Computed values

loss of one H from AlH2(N(CH3)2)* to form AlH(N(CH3)2)* and H* on mixed Al/Rh-terminated RhAl(110) / r2SCAN+rVV10//rev-vdW-DF2 (remark: this method puts whole depositions too far uphill) / reaction energy E_rxn, non-interacting separate adsorbates: -0.11 eV
surface decomposition of SiFI3* to SiFI2* + I* on the Si termination of TiSi2(111) in the C54 phase / RPBE//rev-vdW-DF2 (remark: not checked against measurements) / reaction energy E_rxn, non-interacting separate adsorbates: -1.06 eV
amorphous HfO2, reaction Hf-O + HBr → Hf-Br + H-O of one molecule with one Hf-O bond, mean over 3 typical bonds / r2SCAN+rVV10 (remark: this method missed its lab check on reaction energies; a learned potential made the glass; the search is unsure in glasses with a metal; many such bonds gave no path; at some sites it includes a lasting rearrangement of the glass) / E(product) − E(empty glass) − E(free molecule): 2.17 eV
the reaction MoO2I2* → MoOI2* + O* on Mo(111) / RPBE//rev-vdW-DF2 (remark: this method puts whole depositions too far uphill; a bond is so stretched that an adsorbate may be little more than its pieces) / reaction energy E_rxn, non-interacting separate adsorbates: 0.33 eV
the reaction RuO(tmm)* → Ru(tmm)* + O* on Ru(0001), tmm: trimethylenemethane / RPBE//rev-vdW-DF2 (remark: this method puts whole depositions too far uphill) / reaction energy E_rxn, non-interacting separate adsorbates: -0.06 eV
amorphous SiO2 surface with an OH density of 4.1 nm⁻², reaction C6H15OSi* + H* → C6H16OSi at a full inhibitor layer of (tert-butyl)(dimethylamino)dimethylsilane (bound by SiMe2(tBu)(NMe2) + H* → SiC6H15* + C2H7N; 2.1 per nm²), 1.45 nm² cell / ωB97M-V//r2SCAN+rVV10 (remark: r2SCAN+rVV10 missed its lab check on layers' densities and losses; one patch of a glass that a learned potential made; the slab has a lower form) / overall reaction energy to the desorbed, non-interacting products: 2.55 eV
the reaction Rh(C2H5)Cl2* → RhCl2* + C2H5* on Rh(111) / optB88-vdW//rev-vdW-DF2 (remark: this method puts whole depositions too far uphill) / reaction energy E_rxn, non-interacting separate adsorbates: -0.06 eV
Si(100)(2×1) with two Cl atoms per dimer (one on each Si), etch step (*Si)2(*SiCl)Si• + CF3I(g) → (*Si)2(*SiCl)SiI + CF3(g) (the dangling bond taking I from CF3I), 1.18 nm² cell / rev-vdW-DF2//r2SCAN+rVV10 (remark: not checked against measurements) / E_rxn (non-interacting products minus non-interacting reactants): -0.47 eV / relative energy of the adsorbed product state (separated reactants = 0): -0.63 eV / desorption energy of the gas-phase product: 0.16 eV
CH3CCHC(CH3)O(a) → CH3CCH(a) + CH3CO(a) at the Si-terminated CoSi2(111) surface / r2SCAN+rVV10//rev-vdW-DF2 (remark: not checked against measurements) / reaction energy E_rxn, non-interacting separate adsorbates: -0.47 eV
hydroxylated ZrO2(-111) in the monoclinic phase, with 4.5 bridging OH/nm², reaction O-H* + Ru(EtCp)(NC4H4) → O-Ru(NC4H4)* + EtCpH (Ru(EtCp)(NC4H4) = (ethylcyclopentadienyl)(pyrrolyl)ruthenium), 1.33 nm² cell / ωB97M-V//r2SCAN+rVV10 (remark: not checked against measurements) / final-state energy with products adsorbed, relative to reactants at infinite separation: 0.47 eV / reaction energy to the fully separated products, referenced to the separated reactants: 1.90 eV / reaction energy including product desorption, relative to the separated reactants, with the surface annealed: 1.33 eV / by-product desorption energy: 1.44 eV
CH2CHN(CH2)CH2(a) → CH2CHNCH2(a) + CH2(a) at the Si-terminated NiSi2(111) surface / r2SCAN+rVV10//rev-vdW-DF2 (remark: not checked against measurements) / reaction energy E_rxn, non-interacting separate adsorbates: 0.62 eV
the reaction MoNF4* → MoNF3* + F* on Mo/N-terminated β-Mo2N(001) / optB88-vdW//rev-vdW-DF2 (remark: this method puts whole depositions too far uphill) / reaction energy E_rxn, non-interacting separate adsorbates: -0.58 eV
W (110), bare, reaction Mo(CO)6 → Mo(CO)5* + CO* at a full inhibitor layer of pyridine (bound by pyridine → C5H4N* + ½ H2; 4.7 per nm²), less one molecule per cell,, 1.48 nm² cell / optB88-vdW//r2SCAN+rVV10 (remark: not checked against measurements; other bonds change too; the inhibitors move aside, over an unknown barrier) / final-state energy with products adsorbed, relative to reactants at infinite separation: -2.00 eV
amorphous Ta2O5 surface with an OH density of 4.7 nm⁻², reaction [C4H9S]* + Ru(EtCp)2 → EtCp* + [C4H9S]Ru(EtCp) (Ru(EtCp)2 = bis(ethylcyclopentadienyl)ruthenium) at a full inhibitor layer of butanethiol (bound by BuSH + OH* → C4H9S* + H2O; 3.1 per nm²), 1.27 nm² cell / rev-vdW-DF2//r2SCAN+rVV10 (remark: not checked against measurements; one patch of a glass that a learned potential made; the separated products may be too high; the slab has a lower form) / reaction energy to the fully separated products, referenced to the separated reactants: 1.59 eV
loss of one H atom from adsorbed CH3N(C)CH2CNCH2 to the Ni(111) surface, leaving CH3N(C)CH2CNCH* and H* / RPBE//rev-vdW-DF2 (remark: not checked against measurements) / reaction energy E_rxn, non-interacting separate adsorbates: -0.01 eV
the reaction CH2CCHC* → CHCCHC* + H* on Co(0001) / r2SCAN+rVV10//rev-vdW-DF2 (remark: not checked against measurements) / reaction energy E_rxn, non-interacting separate adsorbates: -0.63 eV
AlH(CH3)2I* fragmentation step giving AlH(CH3)I* + CH3* on a θ-CuAl2(001) slab terminated by Al / optB88-vdW//rev-vdW-DF2 (remark: this method puts whole depositions too far uphill) / reaction energy E_rxn, non-interacting separate adsorbates: -0.13 eV
a-Si3N4 surface bearing 4.3 NH2 groups and 4.3 NH groups per nm², reaction N-H* + MoCl5 → N-MoCl4* + HCl at a full inhibitor layer of CF3C2H4SH (bound by CF3C2H4SH + NH2* → C3H4SF3* + NH3; 3.4 per nm²), less one molecule per cell,, 1.16 nm² cell / optB88-vdW//r2SCAN+rVV10 (remark: not checked against measurements; its edge-sharing tetrahedra may be unusually reactive; one patch of a glass that a learned potential made; the reference layer relaxed to a lower form; the slab has a lower form) / reaction energy to the fully separated products, referenced to the separated reactants: -0.15 eV
otherwise hydrogen-terminated Si(001) 2x1 surface, reaction GaCl3(g) → GaCl2* + Cl* (dissociative adsorption; GaCl2 goes to the Ge atom and Cl to the Si atom) at the two atoms of one dimer (bare Si and bare Ge), 2.36 nm² cell / r2SCAN+rVV10 (remark: not checked against measurements) / energy of the product relative to the separated reactants: -2.63 eV
the reaction Ta(CH3)3Cl2* + Si* → Ta(CH3)3Cl* + SiCl* on Si-terminated TaSi2(10-12) / optB88-vdW//rev-vdW-DF2 (remark: this method puts whole depositions too far uphill) / reaction energy E_rxn, non-interacting separate adsorbates: 0.05 eV
AlN(0001) with a mixed 3:1 NH2:NH3 termination, one group on every top Al atom, reaction Ru(chd)(CO)3 → Ru(chd)(CO)2* + CO (Ru(chd)(CO)3 = tricarbonyl(1,3-cyclohexadiene)ruthenium), 1.00 nm² cell / optB88-vdW//r2SCAN+rVV10 (remark: not checked against measurements; the polar slab has an unscreened field) / final-state energy with products adsorbed, relative to reactants at infinite separation: 1.24 eV / reaction energy to the fully separated products, referenced to the separated reactants: 1.50 eV / by-product desorption energy: 0.25 eV
native oxide of molybdenum, modeled as amorphous MoO3 with 4.1 OH per nm², reaction Mo(NMe2)4 → Mo(NMe2)3* + NMe2* (with one of the surface's O pulled off it and onto the Mo; Mo(NMe2)4 = tetrakis(dimethylamido)molybdenum), 1.46 nm² cell / optB88-vdW//r2SCAN+rVV10 (remark: not checked against measurements; one patch of a glass that a learned potential made) / final-state energy with products adsorbed, relative to reactants at infinite separation: -3.88 eV
the reaction CH3CH2C(O)CHCCHC* + O* → CH3CH2C(O)CHCCC* + OH* on Ir(211) / optB88-vdW//rev-vdW-DF2 (remark: not checked against measurements) / reaction energy E_rxn, non-interacting separate adsorbates: 0.44 eV
Ni(cyclo[C(CHCH3)CHCHCHCH])* → Ni* + cyclo[C(CHCH3)CHCHCHCH]* on Al/Ni-terminated NiAl(110) / r2SCAN+rVV10//rev-vdW-DF2 (remark: this method puts whole depositions too far uphill) / reaction energy E_rxn, non-interacting separate adsorbates: 1.09 eV
the reaction SiH2SiH2* → 2 SiH2* on Ni/Si-terminated NiSi(111) / rev-vdW-DF2 (remark: not checked against measurements) / reaction energy E_rxn, non-interacting separate adsorbates: -0.08 eV
reaction Mo((CH3)3CN)2(CH3NCH2)(N(CH3)2)* → Mo((CH3)3CN)2(N(CH3)2)* + CH3NCH2* on Si-terminated hexagonal MoSi2(10-11) / r2SCAN+rVV10//rev-vdW-DF2 (remark: this method puts whole depositions too far uphill) / reaction energy E_rxn, non-interacting separate adsorbates: -1.44 eV
clean Si(001)-2×1, strained by −3.0% in its plane, with its top layer of As, reaction 2 As (top layer) → As2(g) + a dimer vacancy (desorption of a group V dimer) at the two atoms of one dimer (bare As and bare As), 2.22 nm² cell / HSE06-D3(BJ)//r2SCAN+rVV10 (remark: not checked against measurements; for the first to leave a perfect terrace) / energy change of reaction, final state = separated products: 6.56 eV
reaction SiI* + H* → HI* + Si* on Ru/Si-terminated CsCl-type RuSi(110) / RPBE//rev-vdW-DF2 (remark: not checked against measurements) / reaction energy E_rxn, non-interacting separate adsorbates: 1.43 eV
surface reaction CH2CC_ads → CHCC_ads + H_ads on CoAl(110), Al/Co termination / optB88-vdW//rev-vdW-DF2 (remark: not checked against measurements) / reaction energy E_rxn, non-interacting separate adsorbates: 0.10 eV
elementary step C2H5* + O* → CH3CH* + OH* on Cu(111) / optB88-vdW//rev-vdW-DF2 (remark: not checked against measurements) / reaction energy E_rxn, non-interacting separate adsorbates: 0.13 eV
amorphous Al2O3, reaction Al-O + NH3 → Al-NH2 + H-O of one molecule with one Al-O bond, mean over 3 typical bonds / r2SCAN on r2SCAN+rVV10 geometries (remark: the same calculation in r2SCAN+rVV10 missed its lab check on reaction energies; a learned potential made the glass; the search is unsure in glasses with a metal; at some sites the attacked bond doesn't fully break) / E(product) − E(empty glass) − E(free molecule): 2.29 eV
the reaction HfI2* → HfI* + I* on Si-terminated HfSi(210) (axes b < c < a) / RPBE//rev-vdW-DF2 (remark: this method puts whole depositions too far uphill) / reaction energy E_rxn, non-interacting separate adsorbates: 0.95 eV